Within BEEF-vdW, a neutral missing Sr atom (VSr) in SrBeAsH in No. 129 (32-atom cell, from the pure elements) (remark: doubtful: it includes the strain energy of another functional's geometry) is found to have a formation energy E_f of 4.78 eV.

Within MS-B86bl, a neutral missing Mo atom (VMo) in W3MoN4 in No. 31 (32-atom cell, from the pure elements) (remark: doubtful: it includes the strain energy of another functional's geometry) is found to have a formation energy E_f of -2.28 eV.

The neutral F interstitial (F_i) in In3GaAs4 in No. 160 (48-atom cell, from the pure elements) was studied in GGA-PBEsol, where its formation energy E_f equals -2.27 eV.

Within r²SCAN, a neutral missing Ce atom (VCe) in CeOsSi3 in No. 107 (25-atom cell, from the pure elements) is found to have a formation energy E_f of 4.95 eV.

The neutral Ar interstitial (Ar_i) in HgGa2Se2Te2 in No. 5 (35-atom cell, from the pure elements) was studied in N12 (remark: doubtful: it includes the strain energy of another functional's geometry), where its formation energy E_f equals 2.12 eV.

Neutral antisite In on the As sublattice (InAs) (site 2 of 2) in In3P2As in No. 6 (24-atom cell, from the pure elements) was studied in r²SCAN (remark: doubtful), where its formation energy E_f equals 2.32 eV.

Within SevenNet-l3i5 (machine-learned potential), a neutral missing Ti atom (VTi) in TiMnTe4 in No. 164 (24-atom cell, from the pure elements) (remark: doubtful: it includes the strain energy of another functional's geometry) is found to have a formation energy E_f of 2.88 eV.

A neutral missing Si atom (VSi) (site 3 of 3) in silica (SiO2) in No. 1 (48-atom cell, O-rich) was studied in r²SCAN (remark: doubtful: two programs disagree under PBEsol), where its formation energy E_f equals 3.69 eV.

A neutral missing Cu atom (VCu) (site 2 of 2) in LaPd6Cu6 in No. 12 (26-atom cell, from the pure elements) was studied in PET-OMAD-S (machine-learned potential), where its formation energy E_f equals 1.17 eV.

Within SevenNet-0 (machine-learned potential), a neutral missing F atom (VF) in matlockite-type BaFCl (24-atom cell, from the pure elements) is found to have a formation energy E_f of 4.85 eV.

Within MACE-MPA-0 (machine-learned potential), the neutral He interstitial (He_i) in RuAgO4 in No. 15 (24-atom cell, from the pure elements) is found to have a formation energy E_f of 0.84 eV.

Within r²SCAN, a neutral missing Sc atom (VSc) (site 4 of 4) in Sc4InGaN6 in No. 25 (24-atom cell, from the pure elements) is found to have a formation energy E_f of 10.12 eV.